Relaxed structures from a DFT study of CH3I adsorbed on Mo/Si-terminated tetragonal MoSi2(110)

They can include metastable forms and reference structures, such as a clean host or a free molecule. Learned potentials proposed many of the starting structures, and made any amorphous part.

A slab (CH3IMo28Si56), relaxed in rev-vdW-DF2 with the first 42 atoms held:
89
Lattice="12.0174 0 0 -6.0044 10.4182 0 0 0 25" pbc="T T F"
Si 10.746 0.245 6
Mo 8.155 0.744 6
Si 5.564 1.243 6
Si 3.021 1.733 6
Mo 0.43 2.232 6
Si 9.857 2.732 6
Si 7.314 3.222 6
Mo 4.723 3.721 6
Si 2.132 4.22 6
Si -0.411 4.71 6
Mo -3.002 5.209 6
Si 6.424 5.708 6
Si 3.881 6.198 6
Mo 1.29 6.697 6
Si -1.301 7.197 6
Si -3.844 7.686 6
Mo 5.583 8.186 6
Si 2.992 8.685 6
Si 0.449 9.175 6
Mo -2.142 9.674 6
Si -4.733 10.173 6
Mo 0 0 8.274
Si 9.426 0.499 8.274
Si 6.884 0.989 8.274
Mo 4.293 1.488 8.274
Si 1.702 1.988 8.274
Si -0.841 2.477 8.274
Mo 8.585 2.977 8.274
Si 5.994 3.476 8.274
Si 3.451 3.966 8.274
Mo 0.86 4.465 8.274
Si -1.731 4.964 8.274
Si 7.744 5.454 8.274
Mo 5.153 5.953 8.274
Si 2.562 6.452 8.274
Si 0.019 6.942 8.274
Mo -2.572 7.441 8.274
Si 6.854 7.941 8.274
Si 4.312 8.431 8.274
Mo 1.721 8.93 8.274
Si -0.871 9.429 8.274
Si -3.413 9.919 8.274
Mo 8.158 0.744 10.516
Mo 0.427 2.233 10.516
Mo 4.721 3.709 10.535
Mo -3.002 5.208 10.515
Mo 1.29 6.698 10.514
Mo 5.583 8.186 10.515
Mo -2.139 9.685 10.529
Si 10.745 0.244 10.569
Si 5.57 1.241 10.573
Si 3.014 1.734 10.574
Si 9.858 2.733 10.569
Si 7.317 3.222 10.569
Si 2.128 4.221 10.566
Si -0.412 4.712 10.569
Si 6.425 5.709 10.568
Si 3.881 6.199 10.566
Si -1.3 7.196 10.565
Si -3.845 7.686 10.567
Si 2.992 8.684 10.568
Si 0.451 9.175 10.569
Si -4.736 10.173 10.568
Mo 8.588 2.98 12.722
Mo 0.86 4.47 12.721
Mo 5.152 5.954 12.718
Mo -2.572 7.444 12.715
Mo 1.721 8.929 12.722
Mo 6.011 10.415 12.722
Si 9.405 0.502 12.828
Si 6.926 0.988 12.817
Mo 4.288 1.488 12.765
Si 1.657 1.991 12.822
Si -0.82 2.476 12.83
Si 5.982 3.501 12.829
Si 3.465 3.993 12.815
Si -1.752 4.971 12.824
Si 7.77 5.456 12.83
Si 2.54 6.459 12.824
Si 0.04 6.942 12.825
Si 6.829 7.941 12.833
Si 4.332 8.427 12.823
Si -0.893 9.409 12.824
Si -3.399 9.899 12.813
I 4.334 1.704 15.591
H -1.936 9.469 16.059
H -3.564 10.259 16.098
C -2.526 10.306 16.442
H -2.453 10.41 17.528

A slab (CH3IMo28Si56), relaxed in rev-vdW-DF2 with the first 42 atoms held:
89
Lattice="12.0174 0 0 -6.0044 10.4182 0 0 0 25" pbc="T T F"
Si 10.746 0.245 6
Mo 8.155 0.744 6
Si 5.564 1.243 6
Si 3.021 1.733 6
Mo 0.43 2.232 6
Si 9.857 2.732 6
Si 7.314 3.222 6
Mo 4.723 3.721 6
Si 2.132 4.22 6
Si -0.411 4.71 6
Mo -3.002 5.209 6
Si 6.424 5.708 6
Si 3.881 6.198 6
Mo 1.29 6.697 6
Si -1.301 7.197 6
Si -3.844 7.686 6
Mo 5.583 8.186 6
Si 2.992 8.685 6
Si 0.449 9.175 6
Mo -2.142 9.674 6
Si -4.733 10.173 6
Mo 0 0 8.274
Si 9.426 0.499 8.274
Si 6.884 0.989 8.274
Mo 4.293 1.488 8.274
Si 1.702 1.988 8.274
Si -0.841 2.477 8.274
Mo 8.585 2.977 8.274
Si 5.994 3.476 8.274
Si 3.451 3.966 8.274
Mo 0.86 4.465 8.274
Si -1.731 4.964 8.274
Si 7.744 5.454 8.274
Mo 5.153 5.953 8.274
Si 2.562 6.452 8.274
Si 0.019 6.942 8.274
Mo -2.572 7.441 8.274
Si 6.854 7.941 8.274
Si 4.312 8.431 8.274
Mo 1.721 8.93 8.274
Si -0.871 9.429 8.274
Si -3.413 9.919 8.274
Mo 8.155 0.745 10.515
Mo 0.432 2.244 10.534
Mo 4.725 3.72 10.516
Mo 9.013 5.209 10.516
Mo 1.287 6.687 10.529
Mo 5.583 8.185 10.515
Mo -2.142 9.673 10.514
Si 10.745 0.245 10.568
Si 5.565 1.241 10.569
Si 3.025 1.732 10.566
Si 9.854 2.731 10.57
Si 7.312 3.22 10.569
Si 2.138 4.22 10.574
Si -0.417 4.713 10.573
Si 6.425 5.709 10.569
Si 3.885 6.198 10.567
Si -1.302 7.197 10.569
Si -3.844 7.687 10.568
Si 2.993 8.686 10.567
Si 0.449 9.175 10.565
Si -4.733 10.172 10.566
Mo 0.001 -0.001 12.718
Mo 4.292 1.483 12.721
Mo 8.582 2.974 12.722
Mo 5.155 5.957 12.722
Mo -2.572 7.442 12.722
Mo 1.72 8.928 12.715
Si 9.4 0.498 12.83
Si 6.905 0.983 12.824
Si 1.688 1.959 12.813
Si -0.829 2.453 12.83
Si 5.972 3.477 12.83
Si 3.496 3.963 12.822
Mo 0.865 4.465 12.765
Si -1.773 4.965 12.818
Si 7.765 5.451 12.828
Si 2.548 6.473 12.813
Si 0.042 6.963 12.826
Si 6.834 7.945 12.823
Si 4.337 8.43 12.833
Si -0.891 9.429 12.825
Si -3.392 9.912 12.823
I 0.825 4.248 15.59
H 2.779 6.048 16.087
H 1.176 6.889 16.065
C 1.744 6.033 16.44
H 1.677 5.927 17.526

A slab (CH3IMo28Si56), relaxed in rev-vdW-DF2 with the first 42 atoms held:
89
Lattice="12.0174 0 0 -6.0044 10.4182 0 0 0 25" pbc="T T F"
Si 10.746 0.245 6
Mo 8.155 0.744 6
Si 5.564 1.243 6
Si 3.021 1.733 6
Mo 0.43 2.232 6
Si 9.857 2.732 6
Si 7.314 3.222 6
Mo 4.723 3.721 6
Si 2.132 4.22 6
Si -0.411 4.71 6
Mo -3.002 5.209 6
Si 6.424 5.708 6
Si 3.881 6.198 6
Mo 1.29 6.697 6
Si -1.301 7.197 6
Si -3.844 7.686 6
Mo 5.583 8.186 6
Si 2.992 8.685 6
Si 0.449 9.175 6
Mo -2.142 9.674 6
Si -4.733 10.173 6
Mo 0 0 8.274
Si 9.426 0.499 8.274
Si 6.884 0.989 8.274
Mo 4.293 1.488 8.274
Si 1.702 1.988 8.274
Si -0.841 2.477 8.274
Mo 8.585 2.977 8.274
Si 5.994 3.476 8.274
Si 3.451 3.966 8.274
Mo 0.86 4.465 8.274
Si -1.731 4.964 8.274
Si 7.744 5.454 8.274
Mo 5.153 5.953 8.274
Si 2.562 6.452 8.274
Si 0.019 6.942 8.274
Mo -2.572 7.441 8.274
Si 6.854 7.941 8.274
Si 4.312 8.431 8.274
Mo 1.721 8.93 8.274
Si -0.871 9.429 8.274
Si -3.413 9.919 8.274
Mo 8.152 0.745 10.516
Mo 0.428 2.22 10.535
Mo 4.722 3.72 10.515
Mo -3.002 5.21 10.514
Mo 1.29 6.698 10.515
Mo 5.586 8.196 10.529
Mo -2.139 9.674 10.516
Si 10.739 0.245 10.574
Si 5.565 1.245 10.569
Si 3.024 1.734 10.569
Si 9.853 2.732 10.566
Si 7.313 3.224 10.569
Si 2.133 4.22 10.568
Si -0.412 4.711 10.566
Si 6.424 5.708 10.565
Si 3.88 6.197 10.567
Si -1.301 7.196 10.568
Si -3.842 7.686 10.569
Si 2.988 8.684 10.568
Si 0.448 9.174 10.569
Si -4.727 10.17 10.573
Mo 4.295 1.492 12.722
Mo 8.585 2.981 12.721
Mo 0.859 4.465 12.718
Mo 5.153 5.955 12.715
Mo -2.572 7.441 12.722
Mo 1.718 8.926 12.722
Mo 12.013 0 12.765
Si 9.382 0.502 12.822
Si 6.905 0.988 12.83
Si 1.689 2.012 12.829
Si -0.828 2.506 12.814
Si 5.973 3.482 12.824
Si 3.477 3.967 12.83
Si -1.753 4.971 12.824
Si 7.764 5.454 12.825
Si 2.536 6.453 12.833
Si 0.04 6.938 12.823
Si 6.831 7.92 12.825
Si 4.326 8.41 12.813
Si -0.892 9.432 12.829
Si -3.371 9.918 12.817
I 0.042 0.218 15.59
H 5.75 7.989 16.058
H 4.133 8.804 16.1
C 5.172 8.835 16.442
H 5.249 8.936 17.528

A slab (CH3IMo28Si56), relaxed in rev-vdW-DF2 with the first 42 atoms held:
89
Lattice="12.0174 0 0 -6.0044 10.4182 0 0 0 25" pbc="T T F"
Si 10.746 0.245 6
Mo 8.155 0.744 6
Si 5.564 1.243 6
Si 3.021 1.733 6
Mo 0.43 2.232 6
Si 9.857 2.732 6
Si 7.314 3.222 6
Mo 4.723 3.721 6
Si 2.132 4.22 6
Si -0.411 4.71 6
Mo -3.002 5.209 6
Si 6.424 5.708 6
Si 3.881 6.198 6
Mo 1.29 6.697 6
Si -1.301 7.197 6
Si -3.844 7.686 6
Mo 5.583 8.186 6
Si 2.992 8.685 6
Si 0.449 9.175 6
Mo -2.142 9.674 6
Si -4.733 10.173 6
Mo 0 0 8.274
Si 9.426 0.499 8.274
Si 6.884 0.989 8.274
Mo 4.293 1.488 8.274
Si 1.702 1.988 8.274
Si -0.841 2.477 8.274
Mo 8.585 2.977 8.274
Si 5.994 3.476 8.274
Si 3.451 3.966 8.274
Mo 0.86 4.465 8.274
Si -1.731 4.964 8.274
Si 7.744 5.454 8.274
Mo 5.153 5.953 8.274
Si 2.562 6.452 8.274
Si 0.019 6.942 8.274
Mo -2.572 7.441 8.274
Si 6.854 7.941 8.274
Si 4.312 8.431 8.274
Mo 1.721 8.93 8.274
Si -0.871 9.429 8.274
Si -3.413 9.919 8.274
Mo 8.152 0.745 10.516
Mo 0.428 2.22 10.535
Mo 4.723 3.72 10.515
Mo -3.002 5.21 10.514
Mo 1.29 6.698 10.515
Mo 5.586 8.196 10.529
Mo -2.139 9.674 10.516
Si 10.739 0.245 10.574
Si 5.565 1.245 10.569
Si 3.024 1.734 10.569
Si 9.853 2.732 10.566
Si 7.313 3.224 10.569
Si 2.133 4.22 10.568
Si -0.411 4.711 10.566
Si 6.425 5.708 10.565
Si 3.88 6.197 10.567
Si -1.3 7.196 10.568
Si -3.841 7.686 10.569
Si 2.989 8.684 10.568
Si 0.448 9.174 10.569
Si -4.727 10.17 10.573
Mo 4.295 1.492 12.722
Mo 8.585 2.981 12.721
Mo 0.859 4.465 12.718
Mo 5.153 5.955 12.715
Mo -2.572 7.441 12.722
Mo 1.719 8.927 12.723
Mo 12.013 -0.001 12.765
Si 9.382 0.502 12.822
Si 6.905 0.988 12.83
Si 1.69 2.013 12.829
Si -0.827 2.505 12.815
Si 5.973 3.482 12.824
Si 3.478 3.968 12.83
Si -1.753 4.97 12.824
Si 7.765 5.454 12.825
Si 2.536 6.453 12.833
Si 0.04 6.939 12.823
Si 6.832 7.92 12.824
Si 4.326 8.41 12.813
Si -0.892 9.432 12.828
Si -3.371 9.918 12.817
I 0.043 0.216 15.59
H 5.81 7.98 16.059
H 4.176 8.758 16.096
C 5.213 8.813 16.441
H 5.284 8.917 17.527

A slab (CH3IMo28Si56), relaxed in rev-vdW-DF2 with the first 42 atoms held:
89
Lattice="12.0174 0 0 -6.0044 10.4182 0 0 0 25" pbc="T T F"
Si 10.746 0.245 6
Mo 8.155 0.744 6
Si 5.564 1.243 6
Si 3.021 1.733 6
Mo 0.43 2.232 6
Si 9.857 2.732 6
Si 7.314 3.222 6
Mo 4.723 3.721 6
Si 2.132 4.22 6
Si -0.411 4.71 6
Mo -3.002 5.209 6
Si 6.424 5.708 6
Si 3.881 6.198 6
Mo 1.29 6.697 6
Si -1.301 7.197 6
Si -3.844 7.686 6
Mo 5.583 8.186 6
Si 2.992 8.685 6
Si 0.449 9.175 6
Mo -2.142 9.674 6
Si -4.733 10.173 6
Mo 0 0 8.274
Si 9.426 0.499 8.274
Si 6.884 0.989 8.274
Mo 4.293 1.488 8.274
Si 1.702 1.988 8.274
Si -0.841 2.477 8.274
Mo 8.585 2.977 8.274
Si 5.994 3.476 8.274
Si 3.451 3.966 8.274
Mo 0.86 4.465 8.274
Si -1.731 4.964 8.274
Si 7.744 5.454 8.274
Mo 5.153 5.953 8.274
Si 2.562 6.452 8.274
Si 0.019 6.942 8.274
Mo -2.572 7.441 8.274
Si 6.854 7.941 8.274
Si 4.312 8.431 8.274
Mo 1.721 8.93 8.274
Si -0.871 9.429 8.274
Si -3.413 9.919 8.274
Mo 8.155 0.745 10.514
Mo 0.43 2.233 10.515
Mo 4.726 3.731 10.529
Mo -2.999 5.209 10.516
Mo 1.288 6.698 10.516
Mo 5.581 8.174 10.535
Mo -2.142 9.673 10.515
Si 10.746 0.246 10.567
Si 5.564 1.243 10.565
Si 3.02 1.732 10.567
Si 9.857 2.731 10.568
Si 7.316 3.221 10.569
Si 2.129 4.22 10.568
Si -0.412 4.709 10.569
Si 6.43 5.706 10.573
Si 3.875 6.198 10.574
Si -1.299 7.198 10.569
Si -3.84 7.687 10.569
Si 2.989 8.686 10.567
Si 0.448 9.177 10.569
Si -4.732 10.174 10.568
Mo 0 0.001 12.718
Mo 4.293 1.49 12.715
Mo 8.585 2.975 12.722
Mo 0.858 4.462 12.723
Mo -2.569 7.445 12.722
Mo 1.72 8.934 12.721
Si 9.404 0.505 12.824
Si 6.905 0.989 12.826
Si 1.676 1.988 12.832
Si -0.82 2.474 12.823
Si 5.972 3.456 12.823
Si 3.467 3.945 12.816
Si -1.752 4.967 12.828
Si 7.787 5.452 12.818
Mo 5.15 5.953 12.764
Si 2.518 6.457 12.821
Si 0.041 6.941 12.83
Si 6.844 7.967 12.826
Si 4.326 8.458 12.817
Si -0.891 9.435 12.824
Si -3.386 9.921 12.83
I 5.199 6.186 15.588
H 5.184 3.526 16.082
H 3.488 4.157 16.113
C 4.516 4.307 16.456
H 4.579 4.428 17.541
